DFT results

- orthorhombic YFeO3 (space group Pnma): r²SCAN mean spins with what they induce (Fe) 4.73 μB
- monoclinic RbCr(C2O4)2·2H2O (space group C2/m): r²SCAN+U mean spins with what they induce (Cr) 3 μB
- rhombohedral Fe2 O8 Sr3 (space group R-3m): r²SCAN+U mean spins with what they induce (Fe) 3 μB
- tetragonal Si3 Ti1 V4 (space group I4/mcm): r²SCAN (remark: With all its spins parallel, the crystal lies 6.3 meV per spin above this order in r2SCAN, which is far less than in the model. So its spins don't follow the model, and none of these values can be relied on) mean spins with what they induce (V) 0.91 μB
- triclinic Rb2Ni(H2P2O7)2·2H2O (space group P-1): r²SCAN+U mean spins with what they induce (Ni) 2 μB
- monoclinic Co1 F6 Sr2 (space group P21/c): r²SCAN+U mean spins with what they induce (Co) 3 μB
- kanonaite (MnAlSiO5): r²SCAN+U mean spins with what they induce (Mn) 4 μB
- monoclinic Cr1 Mg1 Mn1 S4 (space group C2/c): r²SCAN mean spins with what they induce (Mn) 4 μB, mean spins with what they induce (Cr) 3 μB
- rhombohedral O6 Ra2 W1 Y1 (space group R-3m): r²SCAN+U mean spins with what they induce (W) 1 μB
- trigonal Cr1 Nb1 O6 Sc1 (space group P-31c): r²SCAN+U mean spins with what they induce (Cr) 2 μB
- Ni6PtSb (space group Fm-3m): r²SCAN mean spins with what they induce (Ni) 0.56 μB, mean spins with what they induce (Pt) 0.25 μB
- rhombohedral K1 O6 Pt1 Sr3 (space group R-3c): r²SCAN mean spins with what they induce (Pt) 0.99 μB